DFT results

* Si (silicon), substitutional Sb dopant complexed with a C interstitial (Sb_Si–C_i), charge +2, spin 1/2, about Cs symmetry, nucleus: Si with 1 C at 1.82 Å, 2 Si at 2.33 Å and 1 Sb at 2.68 Å, 1.82 Å from the atom with the most spin: PBEsol on HSE06 geometries (remark: another electronic state than HSE06's) net spin on the atom (in its Voronoi cell) 0.014 electrons